Computed values

compound; case; functional; remark; result
a-SiO2 (4.1 OH/nm²); "Si atom (in C4H10O2Si; bonded to 2 O, and to 2 O of the surface) of the adsorbed product of the step O-H* + O-Si(OEt)3* → (O)2Si(OEt)2* + EtOH (earlier: Si(OEt)4 binds at O-H and loses OEt as EtOH), coverage 0.69 per nm²"; r2SCAN ΔSCF on r2SCAN+rVV10 geometries; "not checked against measurements; one small patch, and a learned potential made the glass; the surface is metastable, as it has a lower form; the product may have lower forms"; "core-level Si 2p3/2 binding-energy shift (relative to Si bonded to 4 O in gaseous Si(OEt)4) 1.09 eV; initial-state part of the Si 2p3/2 shift (relative to Si bonded to 4 O in gaseous Si(OEt)4) 1.62 eV; final-state (screening) part of the Si 2p3/2 shift (relative to Si bonded to 4 O in gaseous Si(OEt)4) -0.53 eV"
Ir(111), with a quarter layer of O in fcc hollows (2×2); Si atom (bonded to 2 F, and to O and Ir of the surface) of intact adsorbed SiF2, coverage 0.98 per nm²; PBEsol ΔSCF on r2SCAN+rVV10 geometries; "not checked against measurements; a bond of the surface opens"; Si 2p3/2 BE shift from Si with 2 bonded F neighbors in SiF2 vapor (WF of the adsorbate-free surface added) -3.95 eV
(2×1)-reconstructed Si(100) surface with each dimer atom capped by one H; "Si atom (in SiH2; bonded to 2 H, and to 2 Si of the surface) of reacted SiH2 (inserted into a surface Si-Si bond), coverage 0.85 per nm²"; PBEsol ΔSCF on r2SCAN+rVV10 geometries; "not checked against measurements; other products may be lower"; Si 2p3/2 binding energy shift relative to Si bonded to 2 H in gas-phase SiH2 -3.93 eV
(0001) surface of β-Si3N4 with NH2 and NH coverages of 6.0 and 6.0 nm⁻²; "Si atom (in ClH2Si; bonded to 2 H and Cl, and to N of the surface) of the adsorbed product of the step N-H* + SiH2Cl2 → N-SiH2Cl* + HCl, coverage 0.67 per nm²"; PBEsol ΔSCF on r2SCAN+rVV10 geometries; "not checked against measurements; the product may have lower forms"; binding-energy shift ΔEB of the Si 2p3/2 level from that of Si bound to 2 H and 2 Cl in gaseous SiH2Cl2 -2.96 eV
bare AlN(10-10); "Si atom (in C4H12NSi; bonded to 2 C and N, and to N of the surface) of reacted SiMe3(NMe2) (split into C4H12NSi (on Al and N) and CH3 (on Al)), coverage 1.08 per nm²"; PBEsol ΔSCF on r2SCAN+rVV10 geometries; "not checked against measurements; other products may be lower"; Si 2p3/2 XPS chemical shift vs. Si bonded to N and 3 C in gas-phase DMATMS 0.39 eV
hydroxylated α-Al2O3(0001), with 15.3 bridging OH per nm²; "Si atom (in Cl3Si; bonded to 3 Cl, and to O of the surface) of the adsorbed product of the step O-H* + SiCl4 → O-SiCl3* + HCl, coverage 0.73 per nm²"; HSE06 ΔSCF on r2SCAN+rVV10 geometries; "not checked against measurements; the product may have lower forms"; Si 2p3/2 binding energy shift relative to Si bonded to 4 Cl in gas-phase SiCl4 -2.45 eV
bare monoclinic ZrO2(-111); "Si atom (in SiH3; bonded to 3 H, and to O of the surface) of reacted SiH4 (split into SiH3 (on O) and H (on Zr)), coverage 0.75 per nm²"; HSE06 ΔSCF on r2SCAN+rVV10 geometries; "not checked against measurements; other products may be lower"; Si 2p3/2 binding energy shift relative to Si bonded to 4 H in gas-phase SiH4 -1.34 eV
bare (010) surface of NiSi (space group Pnma, b < a and b < c); "Si atom (in C2H6ClSi; bonded to 2 C and Cl, and to Si of the surface) of reacted SiMe2Cl2 (split into C2H6ClSi (on Ni and Si) and Cl (on Si)), coverage 0.89 per nm²"; r2SCAN ΔSCF on r2SCAN+rVV10 geometries; "not checked against measurements; the thin slab distorts; the surface is metastable, as it has a lower form; other products may be lower"; "core-level Si 2p3/2 binding-energy shift (relative to Si bonded to 2 C and 2 Cl in gaseous SiMe2Cl2, after adding the adsorbate-free surface's work function) -2.73 eV; initial-state part of the Si 2p3/2 shift (relative to Si bonded to 2 C and 2 Cl in gaseous SiMe2Cl2, after adding the adsorbate-free surface's work function) -0.30 eV; final-state (screening) part of the Si 2p3/2 shift (relative to Si bonded to 2 C and 2 Cl in gaseous SiMe2Cl2, after adding the adsorbate-free surface's work function) -2.43 eV"
Ru(0001)-(2×2) with 0.25 ML of O in hcp sites; Si atom (bonded to H and 3 N) of intact adsorbed SiH(NMe2)3, coverage 0.99 per nm²; r2SCAN ΔSCF on r2SCAN+rVV10 geometries; "not checked against measurements; at best metastable, as a reacted form is lower"; "core-level Si 2p3/2 binding-energy shift (relative to Si bonded to H and 3 N in gaseous SiH(NMe2)3, after adding the adsorbate-free surface's work function) 0.45 eV; initial-state part of the Si 2p3/2 shift (relative to Si bonded to H and 3 N in gaseous SiH(NMe2)3, after adding the adsorbate-free surface's work function) 2.83 eV; final-state (screening) part of the Si 2p3/2 shift (relative to Si bonded to H and 3 N in gaseous SiH(NMe2)3, after adding the adsorbate-free surface's work function) -2.38 eV"
bare RuAl(110); "Si atom (in ClSi; bonded to Cl, and to 2 Ru of the surface) of reacted Si2Cl6 (split into Cl3Si2 (on Ru) and 3 × Cl (on Al and Ru)), coverage 1.00 per nm²"; PBEsol ΔSCF on r2SCAN+rVV10 geometries; "not checked against measurements; other products may be lower"; Si 2p3/2 binding energy shift with respect to Si bound to 3 Cl and another Si in gaseous Si2Cl6 (adsorbate-free surface's work function added) -3.99 eV
bare Rh(111); Si atom (bonded to O and 3 C) of intact adsorbed SiMe3(OMe), coverage 1.01 per nm²; RPBE ΔSCF on r2SCAN+rVV10 geometries; "not checked against measurements; the hole is probably overscreened in this small cell"; core-level Si 2p3/2 binding-energy shift (relative to Si bonded to O and 3 C in gaseous SiMe3(OMe), after adding the adsorbate-free surface's work function) -0.21 eV
clean TiN(100); Si atom (bonded to 4 H, and to N of the surface) of intact adsorbed SiH4, coverage 0.86 per nm²; PBEsol ΔSCF on r2SCAN+rVV10 geometries; not checked against measurements; Si 2p3/2 BE shift from Si with 4 bonded H neighbors in SiH4 vapor (WF of the adsorbate-free surface added) -2.91 eV